N_O near the Al$_2$O$_3$/GaN(0001) interface (z = 1.1 Å into the a-Al$_2$O$_3$ from interface 1, GaN Ga face (0001) against amorphous Al$_2$O$_3$, coordinated by 2 Al and 1 Ga) was studied in DFT-HSE06 (remark: one site in one model; one charge is only metastable; the glass itself may hold the carrier; includes a wider rearrangement of the stack; not converged with the cell's size; this method missed its lab check; includes rebonding), where its vertical transition level relative to the valence band maximum of GaN, q = +5 → +4 equals 2.02 eV, its E$_{relax}$ after vertical transition (+5 → +4) equals 2.68 eV and its configuration-coordinate difference ΔQ between the +5 and +4 charge states equals 9.3 amu^½ Å.
an Al vacancy near the interface of pseudomorphic Al0.5Ga0.5N on GaN(0001) (4.1 Å into the Al0.5Ga0.5N from interface 1, the Ga face, (0001), of GaN against Al0.5Ga0.5N, at a site bonded to 4 N) was studied in DFT-HSE06 (remark: one site in one model; this method missed its lab check), where its vertical transition level relative to the valence band maximum of GaN, q = -1 → -2 equals 2.42 eV, its E$_{relax}$ after vertical transition (-1 → -2) equals 0.61 eV, its vertical transition level relative to the valence band maximum of GaN, q = -2 → -1 equals 1.24 eV, its E$_{relax}$ after vertical transition (-2 → -1) equals 0.57 eV and its configuration-coordinate difference ΔQ between the -1 and -2 charge states equals 1.5 amu^½ Å.